{"formula": "Ag2MgGeS4", "sg": "Pmn21", "xc": "DFT (r2SCAN)", "effective e_33 along the optimum direction [C/m2]": 0.39, "max. longitudinal piezo coefficient d [pC/N]": 7.5, "max. shear d coefficient [pC/N]": 15.1, "hydrostatic d coefficient magnitude [pC/N]": 0.5, "maximum g_33 over all directions [mV m/N]": 98.2, "square of the maximum thickness-mode electromechanical coupling factor [%]": 2.0}
{"formula": "CuGaTe2", "sg": "P3m1", "case": "holes", "xc": "r2SCAN + SOC", "remark": "The undoped crystal's own electrons and holes change the coefficient by 10 μV/K or more up to 10²⁰ per cm³ at 300 K, up to 10²¹ at 600 K and up to 10²¹ at 900 K, and the second set's often at heavier doping and lower temperature too. Those values, of which some even have their sign reversed, hang on the overlap, and on giving electrons and holes the same relaxation time. r2SCAN can close a real gap", "thermopower at 300 K for a doping level of 1e+18 cm⁻³ [μV K⁻¹]": -43, "thermopower at 300 K for a doping level of 1e+19 cm⁻³ [μV K⁻¹]": -42, "thermopower at 300 K for a doping level of 1e+20 cm⁻³ [μV K⁻¹]": -27, "thermopower at 300 K for a doping level of 1e+21 cm⁻³ [μV K⁻¹]": 29}